DFT results

| Formula | Space group | Method | Result |
|---|---|---|---|
| YK2O6Br | Fm-3m | MACE-MPA-0 (machine-learned potential) | Hill shear modulus 59.61 GPa; Hill Young's modulus E_H 149.8 GPa; elastic stiffness constant C11 215.0 GPa; elastic stiffness constant C12 46.35 GPa; elastic stiffness constant C44 47.13 GPa; ν_VRH 0.257 |
| WPt8 | I4/mmm | EAM (force field) | Hill shear modulus 49.84 GPa; Hill Young's modulus E_H 140.1 GPa; elastic stiffness constant C11 331.2 GPa; elastic stiffness constant C12 189.5 GPa; elastic stiffness constant C13 223.2 GPa; elastic stiffness constant C33 286.4 GPa |
| CuZnAs | P63mc | PET-MAD-S 1.6 (machine-learned potential) | Hill shear modulus 32.08 GPa; Hill Young's modulus E_H 84.72 GPa; elastic stiffness constant C11 163.4 GPa; elastic stiffness constant C12 71.57 GPa; elastic stiffness constant C13 39.37 GPa; elastic stiffness constant C33 107.2 GPa |
| PdTa5 | Cmmm | MACE-MPA-0 (machine-learned potential) | Hill shear modulus 53.59 GPa; Hill Young's modulus E_H 148.1 GPa; ν_VRH 0.382; polycrystalline longitudinal sound velocity 4.217 km/s; polycrystalline transverse sound velocity 1.843 km/s; Debye temperature Θ_D from the average sound velocity 237.6 K |
| CuIn4AlSe8 | P-42m | PET-OMat-S (machine-learned potential) | Hill shear modulus 15.91 GPa; Hill Young's modulus E_H 40.17 GPa; elastic stiffness constant C11 42.06 GPa; elastic stiffness constant C12 21.62 GPa; elastic stiffness constant C13 22.07 GPa; elastic stiffness constant C33 38.46 GPa |
| Mg4Hg2SeTe5 | P3m1 | DFT-PBEsol | Hill shear modulus 11.44 GPa; Hill Young's modulus E_H 31.25 GPa; elastic stiffness constant C11 55.03 GPa; elastic stiffness constant C12 33.46 GPa; elastic stiffness constant C13 27.42 GPa; elastic stiffness constant C33 63.03 GPa |
| PdCo3Si4 | R3 | PET-OMat-S (machine-learned potential) | Hill shear modulus 82.73 GPa; Hill Young's modulus E_H 218.1 GPa; elastic stiffness constant C11 311.2 GPa; elastic stiffness constant C12 140.3 GPa; elastic stiffness constant C13 140.3 GPa; elastic stiffness constant C33 331.3 GPa |
| Ga3InSb4 | Amm2 | DFT-PBEsol | Hill shear modulus 25.93 GPa; Hill Young's modulus E_H 66.02 GPa; ν_VRH 0.273; hardness (Vickers, empirical estimate) 3.915 GPa; polycrystalline longitudinal sound velocity 3.852 km/s; polycrystalline transverse sound velocity 2.152 km/s |
| SiSbSe3 | R-3 | rVV10 | Hill shear modulus 14.67 GPa; Hill Young's modulus E_H 37.93 GPa; elastic stiffness constant C11 74.96 GPa; elastic stiffness constant C12 28.57 GPa; elastic stiffness constant C13 15.34 GPa |
| AlScSi2O7 | C2 | DFT-PBEsol | Hill shear modulus 78.05 GPa; Hill Young's modulus E_H 203.5 GPa; ν_VRH 0.304; polycrystalline longitudinal sound velocity 8.938 km/s; polycrystalline transverse sound velocity 4.744 km/s |
| Sn2Zn2As3Sb | C2 | SG4 | Hill shear modulus 28.12 GPa; Hill Young's modulus E_H 72.58 GPa; ν_VRH 0.290; polycrystalline longitudinal sound velocity 4.112 km/s; polycrystalline transverse sound velocity 2.235 km/s; Debye temperature Θ_D from the average sound velocity 249.5 K |
| Al3N2P | P3m1 | PET-OMAD-S (machine-learned potential) | Hill shear modulus 69.97 GPa; Hill Young's modulus E_H 179.1 GPa; elastic stiffness constant C11 223.7 GPa; elastic stiffness constant C12 85.79 GPa; elastic stiffness constant C13 73.18 GPa; elastic stiffness constant C33 317.1 GPa |
| AlGa2TlAs4 | I-42m | BEEF-vdW | Hill shear modulus 32.33 GPa; Hill Young's modulus E_H 80.47 GPa; elastic stiffness constant C11 81.43 GPa; elastic stiffness constant C12 37.05 GPa; elastic stiffness constant C13 37.96 GPa; elastic stiffness constant C33 84.10 GPa |
| MgIn2Te4 | I4/m | PET-OMAD-S (machine-learned potential) | Hill shear modulus 9.28 GPa; Hill Young's modulus E_H 23.43 GPa; elastic stiffness constant C11 23.42 GPa; elastic stiffness constant C12 8.29 GPa; elastic stiffness constant C13 10.45 GPa; elastic stiffness constant C33 53.04 GPa |
| B4PBiSb2 | R3m | N12 | Hill shear modulus 88.70 GPa; Hill Young's modulus E_H 208.7 GPa; elastic stiffness constant C11 230.8 GPa; elastic stiffness constant C12 49.33 GPa; elastic stiffness constant C13 35.73 GPa |
| Cd5PbSSe5 | R3 | PET-MAD-S 1.6 (machine-learned potential) | Hill shear modulus 9.62 GPa; Hill Young's modulus E_H 26.77 GPa; elastic stiffness constant C11 59.08 GPa; elastic stiffness constant C12 41.91 GPa; elastic stiffness constant C13 32.73 GPa; elastic stiffness constant C33 45.87 GPa |
| Rb3RhF6 | R-3 | DFT-PBEsol | Hill shear modulus 6.08 GPa; Hill Young's modulus E_H 17.19 GPa; elastic stiffness constant C11 52.77 GPa; elastic stiffness constant C12 30.78 GPa; elastic stiffness constant C13 23.29 GPa; elastic stiffness constant C33 43.74 GPa |
| Hg2Ag2P2Se5S3 | P1 | PET-OMAD-S+D3(BJ) (machine-learned potential) | Hill shear modulus 18.65 GPa; Hill Young's modulus E_H 49.22 GPa; highest Γ-point phonon frequency of the simulation cell 518.4 cm^-1; mixing energy relative to AgHgPS4 and AgHgPSe4 in the Pc structure 2.976 meV/atom; ν_VRH 0.320; polycrystalline longitudinal sound velocity 3.313 km/s |
| HfSeH2 | R-3m | MACE-MPA-0+D3(BJ) (machine-learned potential) | Hill shear modulus 37.45 GPa; Hill Young's modulus E_H 92.01 GPa; elastic stiffness constant C11 216.7 GPa; elastic stiffness constant C12 74.59 GPa; elastic stiffness constant C13 11.44 GPa; elastic stiffness constant C33 44.75 GPa |
| LiVSe3 | Cm | PET-MAD-S 1.6 (machine-learned potential) | Hill shear modulus 6.38 GPa; Hill Young's modulus E_H 17.04 GPa; ν_VRH 0.336; polycrystalline longitudinal sound velocity 2.611 km/s; polycrystalline transverse sound velocity 1.298 km/s; Debye temperature Θ_D from the average sound velocity 146.7 K |
| Sc2GaAlN4 | P2/m | PET-OMat-S (machine-learned potential) | Hill shear modulus 112.5 GPa; Hill Young's modulus E_H 284.8 GPa; ν_VRH 0.266; polycrystalline longitudinal sound velocity 8.500 km/s; polycrystalline transverse sound velocity 4.803 km/s; Debye temperature Θ_D from the average sound velocity 730.4 K |
| AlVCdO4 | Imma | CHGNet 0.3.0 (machine-learned potential) | Hill shear modulus 36.32 GPa; Hill Young's modulus E_H 100.2 GPa; highest Γ-point phonon frequency of the simulation cell 649.8 cm^-1; ν_VRH 0.380; polycrystalline longitudinal sound velocity 6.015 km/s; polycrystalline transverse sound velocity 2.646 km/s |
| Rb2PdH2 | I4/mmm | PET-OMat-S (machine-learned potential) | Hill shear modulus 7.74 GPa; Hill Young's modulus E_H 19.49 GPa; elastic stiffness constant C11 27.55 GPa; elastic stiffness constant C12 8.44 GPa; elastic stiffness constant C13 5.12 GPa; elastic stiffness constant C33 29.34 GPa |
| Tl2ZnSe4 | I-4 | DFT-PBEsol | Hill shear modulus 16.18 GPa; Hill Young's modulus E_H 41.26 GPa; elastic stiffness constant C11 43.78 GPa; elastic stiffness constant C12 27.04 GPa; elastic stiffness constant C13 22.69 GPa |